crystal; system; method; remark; ΔH_r(T = 298 K) [kJ mol⁻¹]
gas-phase reaction Al(CH3CH(CH2)CH3)2Br → Al(CH3CH(CH2)CH3)(CH3)Br + CH3CHCH2; -; optB88-vdW//PBE0-D3(BJ); not checked against measurements; 73.0
ScBr3 + Si2H6 → Sc(SiH3)Br2 + SiH3Br (silylation, gas phase); -; PBE0-D3(BJ)//ωB97X-D3(BJ); not checked against measurements; 137.4
the gas-phase reaction SiH3N(C(CH3)(NCH(CH3)2))(CH(CH3)2) → SiHN(C(CH3)(NCH(CH3)2))(CH(CH3)2) + H2; -; CCSD(T)//PBE0-D3(BJ); not checked against measurements; 104.2
gas-phase reaction BH2OC(CH3)(CHC(CH3)(O)) → CH3C(O)CHCCH2 + BH2OH; -; ωB97M(2)//PBE0-D3(BJ); not checked against measurements; 206.9
gas-phase reaction AlH2(iPr-amd) → AlH(CH3CH(CH3)NC(CH2)NCH(CH3)CH3) + H2; iPr-amd: N,N'-diisopropylacetamidinate; CCSD(T)//PBE0-D3(BJ); not checked against measurements; 156.7
gas-phase reaction Ni(Me-amd)2 → Ni(Me-amd) + Me-amd; Me-amd: N,N'-dimethylacetamidinate; r²SCAN+rVV10//PBE0-D3(BJ); not checked against measurements; 372.3
gas-phase protolysis MoCp(CO)2(NO) + HI → MoI(CO)2(NO) + CpH; -; CCSD(T)//ωB97X-D3(BJ); the same calculation in ωB97M-V missed its lab check on transition metals' reaction enthalpies; 101.9
the gas-phase ligand exchange Rh(CH2CHCH2)3 + Si2H6 → RhH(CH2CHCH2)2 + CH2CHCH2SiH2SiH3; -; PW6B95-D3(BJ)//ωB97X-D3(BJ); not checked against measurements; 26.5